Simulation summary

Within RPBE + harmonic transition-state theory on rescaled r2SCAN geometries and vibrations, migration of the S interstitial in tetragonal Al3Ru2 [I4/mmm] (fastest diffusion direction, in the (001) plane, p(H2S) = p(H2) = 1 bar, assuming a dilute solution and no compound formation) (remark: not checked against measurements) is found to have a base-10 logarithm of the permeability in atoms per meter per second at 100 °C of -43.5, a base-10 logarithm of the permeability in atoms per meter per second at 400 °C of -15.6 and a base-10 logarithm of the permeability in atoms per meter per second at 800 °C of -2.5.
Within r2SCAN+rVV10 + harmonic transition-state theory on rescaled r2SCAN geometries and vibrations, migration of the Cl interstitial in tetragonal Ti2N [P42/mnm] (parallel to [001], the direction of highest diffusivity, in Cl2 gas at 1 bar, treated as a dilute solid solution with no compound phases, at equilibrium Cl replaces one N and pushes it off its site) (remark: not checked against measurements; the lowest interstitial has a host atom off its site, which may take a high barrier to reach; in the undisturbed crystal it would dissolve less, bind to vacancies more strongly and perhaps move faster; one saddle of the network is mostly a move of host atoms, with an assumed prefactor; reaching this path from the most stable site may cost more) is found to have a base-10 logarithm of the permeability in atoms per meter per second at 100 °C of -5.4, a base-10 logarithm of the permeability in atoms per meter per second at 400 °C of 4.6 and a base-10 logarithm of the permeability in atoms per meter per second at 800 °C of 9.3.
Within RPBE + harmonic transition-state theory on rescaled r2SCAN geometries and vibrations, migration of the P interstitial in cubic W [Pm-3n] (exposed to P2 at 1 bar, extrapolated from infinite dilution, ignoring compound formation) (remark: not checked against measurements) is found to have a base-10 logarithm of the permeability in atoms per meter per second at 100 °C of -30.4, a base-10 logarithm of the permeability in atoms per meter per second at 400 °C of -9.0 and a base-10 logarithm of the permeability in atoms per meter per second at 800 °C of 0.9.
Migration of the P interstitial in tetragonal RuO2 [P42/mnm] (parallel to the (001) plane, where diffusion is fastest, p(P2) = 1 bar, dilute limit, compound formation neglected) was studied in RPBE + harmonic transition-state theory on rescaled r2SCAN geometries and vibrations (remark: not checked against measurements; run without spin, though r2SCAN would give the crystal moments; one saddle of the network is mostly a move of host atoms, with an assumed prefactor; a lower path may have been missed; beyond the dilute limit, so only a formal value), where its base-10 logarithm of the permeability in atoms per meter per second at 100 °C equals -1.2.
Migration of the F interstitial in trigonal V2N [P-31m] (parallel to the (001) plane, where diffusion is fastest, p(F2) = 1 bar, dilute limit, compound formation neglected) was studied in r2SCAN+rVV10 + harmonic transition-state theory on rescaled r2SCAN geometries and vibrations (remark: not checked against measurements; reaching this path from the most stable site may cost more; beyond the dilute limit, so only a formal value), where its base-10 logarithm of the permeability in atoms per meter per second at 100 °C equals 17.8, its base-10 logarithm of the permeability in atoms per meter per second at 400 °C equals 17.6 and its base-10 logarithm of the permeability in atoms per meter per second at 800 °C equals 17.6.
Br migration by the interstitial mechanism in TiSi2 [Cmcm] (at rest Br takes a site of Si and pushes that atom out, in the fastest direction, along [001], under 1 bar of Br2, as if the solution stayed dilute and no compound formed) was studied in RPBE + harmonic transition-state theory on rescaled r2SCAN geometries and vibrations (remark: not checked against measurements; the lowest interstitial has a host atom off its site, which may take a high barrier to reach; the small cell strains the saddle, raising its energy; one hop wasn't confirmed by a DFT saddle, so a barrier may be higher; a lower path may have been missed; reaching this path from the most stable site may cost more), where its base-10 logarithm of the permeability in atoms per meter per second at 100 °C equals -99.9, its base-10 logarithm of the permeability in atoms per meter per second at 400 °C equals -47.5 and its base-10 logarithm of the permeability in atoms per meter per second at 800 °C equals -23.2.
Within r2SCAN+rVV10 + harmonic transition-state theory on rescaled r2SCAN geometries and vibrations, migration of the B interstitial in tetragonal Ti2CN [I41/amd] (fastest diffusion direction, in the (001) plane, p(B2H6) = p(H2) = 1 bar, assuming a dilute solution and no compound formation) (remark: not checked against measurements) is found to have a base-10 logarithm of the permeability in atoms per meter per second at 100 °C of -37.2, a base-10 logarithm of the permeability in atoms per meter per second at 400 °C of -8.4 and a base-10 logarithm of the permeability in atoms per meter per second at 800 °C of 5.0.
Migration of the B interstitial in cubic Nb [Im-3m] (p(B2H6) = p(H2) = 1 bar, assuming a dilute solution and no compound formation) was studied in r2SCAN + harmonic transition-state theory (remark: this method missed its lab check on diffusivities; beyond the dilute limit, so only a formal value), where its base-10 logarithm of the permeability in atoms per meter per second at 100 °C equals 18.2, its base-10 logarithm of the permeability in atoms per meter per second at 400 °C equals 22.4 and its base-10 logarithm of the permeability in atoms per meter per second at 800 °C equals 24.6.
Within RPBE + harmonic transition-state theory on rescaled r2SCAN geometries and vibrations, migration of the O interstitial in cubic TiC [Fm-3m] (lowest-energy state has O occupying a C site with that C displaced, O2 partial pressure 1 bar, assuming dilute solution and no compound) (remark: not checked against measurements; a lower path may have been missed; beyond the dilute limit, so only a formal value) is found to have a base-10 logarithm of the permeability in atoms per meter per second at 100 °C of -29.0, a base-10 logarithm of the permeability in atoms per meter per second at 400 °C of -8.4 and a base-10 logarithm of the permeability in atoms per meter per second at 800 °C of 1.3.
P migration by the interstitial mechanism in RhAl [Pm-3m] (under 1 bar of P2, as if the solution stayed dilute and no compound formed) was studied in RPBE + harmonic transition-state theory on rescaled r2SCAN geometries and vibrations (remark: not checked against measurements; the small cell strains the interstitial, raising its energy; the small cell strains the saddle, raising its energy), where its base-10 logarithm of the permeability in atoms per meter per second at 100 °C equals -50.2, its base-10 logarithm of the permeability in atoms per meter per second at 400 °C equals -19.9 and its base-10 logarithm of the permeability in atoms per meter per second at 800 °C equals -5.8.
Within r2SCAN+rVV10 + harmonic transition-state theory on rescaled r2SCAN geometries and vibrations, migration of the Cl interstitial in hexagonal AlTa2C [P63/mmc] (parallel to the (001) plane, where diffusion is fastest, p(Cl2) = 1 bar, dilute limit, compound formation neglected) (remark: not checked against measurements) is found to have a base-10 logarithm of the permeability in atoms per meter per second at 100 °C of -42.1, a base-10 logarithm of the permeability in atoms per meter per second at 400 °C of -15.4 and a base-10 logarithm of the permeability in atoms per meter per second at 800 °C of -3.0.
Within r2SCAN+rVV10 + harmonic transition-state theory on rescaled r2SCAN geometries and vibrations, He migration by the interstitial mechanism in CoAl [Pm-3m] (under 1 bar of He, as if the solution stayed dilute and no compound formed) (remark: not checked against measurements; run without spin, though r2SCAN would give the crystal moments; the barrier differs much at the rougher settings that chose the path) is found to have a base-10 logarithm of the permeability in atoms per meter per second at 100 °C of -67.4, a base-10 logarithm of the permeability in atoms per meter per second at 400 °C of -29.9 and a base-10 logarithm of the permeability in atoms per meter per second at 800 °C of -12.4.
Migration of the S interstitial in orthorhombic IrSi [Pnma] (S kicks out Si and occupies its site en route, parallel to [001], the direction of fastest transport, in 1 bar H2S + 1 bar H2, dilute-solution approximation, ignoring compound precipitation) was studied in r2SCAN+rVV10 + harmonic transition-state theory on rescaled r2SCAN geometries and vibrations (remark: not checked against measurements; one saddle of the network is mostly a move of host atoms, with an assumed prefactor), where its base-10 logarithm of the permeability in atoms per meter per second at 100 °C equals -45.4, its base-10 logarithm of the permeability in atoms per meter per second at 400 °C equals -16.4 and its base-10 logarithm of the permeability in atoms per meter per second at 800 °C equals -2.9.
Within PBEsol + harmonic transition-state theory on rescaled r2SCAN geometries and vibrations, migration of the C interstitial in hexagonal HfB2 [P6/mmm] (fastest diffusion direction, in the (001) plane, p(CH4) = p(H2) = 1 bar, assuming a dilute solution and no compound formation) (remark: not checked against measurements) is found to have a base-10 logarithm of the permeability in atoms per meter per second at 100 °C of -73.2, a base-10 logarithm of the permeability in atoms per meter per second at 400 °C of -28.2 and a base-10 logarithm of the permeability in atoms per meter per second at 800 °C of -7.1.
Migration of the H interstitial in tetragonal Ta4N3 [I4/mmm] (quantum tunneling not included, direction of highest diffusivity, lying in the (001) plane, H2 pressure of 1 bar, extrapolated from the dilute limit neglecting compound formation) was studied in PBEsol + harmonic transition-state theory on rescaled r2SCAN geometries and vibrations (remark: not checked against measurements; beyond the dilute limit, so only a formal value), where its base-10 logarithm of the permeability in atoms per meter per second at 100 °C equals -18.4, its base-10 logarithm of the permeability in atoms per meter per second at 400 °C equals -1.4 and its base-10 logarithm of the permeability in atoms per meter per second at 800 °C equals 6.4.
Within PBEsol + harmonic transition-state theory on rescaled r2SCAN geometries and vibrations, migration of the S interstitial in cubic WN [Pm-3m] (S on the N sublattice in equilibrium, displaced N ejected, ambient 1 bar H2S plus 1 bar H2, dilute-limit, compound formation neglected) (remark: not checked against measurements; the lowest interstitial has a host atom off its site, which may take a high barrier to reach; in the undisturbed crystal it would dissolve less, bind to vacancies more strongly and perhaps move faster; one saddle of the network is mostly a move of host atoms, with an assumed prefactor; a lower path may have been missed) is found to have a base-10 logarithm of the permeability in atoms per meter per second at 100 °C of -76.9, a base-10 logarithm of the permeability in atoms per meter per second at 400 °C of -34.0 and a base-10 logarithm of the permeability in atoms per meter per second at 800 °C of -13.9.